According to RPBE, PtAg (space group Pm) has a ΔE$_{f}$ of 0.0 eV atom⁻¹.